Compound, System, Theory, Remark, Segregation energy from a substitutional site in bulk NiAl (negative if bound) [eV]
tin atom replacing aluminum at the Σ3 [1-10](112) symmetric tilt grain boundary in NiAl of CsCl type, "solute on the Al site 3.6 Å away from the interface plane, boundary area of 0.80 nm² per solute atom", r2SCAN meta-GGA, not checked against measurements, 0.03